Calculated properties

1. TiVO4 in Cmmm, +1% biaxial strain in the (010) plane, other dimensions held: PBEsol density of states within about 0.2 eV of the Fermi level 0.497 states/eV per atom, spin polarisation near the Fermi level 99.01 %, largest spin moment on one atom 0.751 μB, energy relative to the unstrained cell 3.892 meV/atom, mean in-plane stress, positive in tension 6.120 GPa
2. TaNbAsP in Cm, -0.75% biaxial strain in the (010) plane: PBE density of states within about 0.2 eV of the Fermi level 0.159 states/eV per atom, energy relative to the unstrained cell 1.639 meV/atom, mean in-plane stress, positive in tension -1.987 GPa
3. intermetallic RhNiAl2 in P4/mmm, at 6 GPa: PBE density of states within about 0.2 eV of the Fermi level 0.418 states/eV per atom, mean Fermi velocity 4.772 10⁵ m/s
4. alpha-tungsten diphosphide: r²SCAN density of states within about 0.2 eV of the Fermi level 0.240 states/eV per atom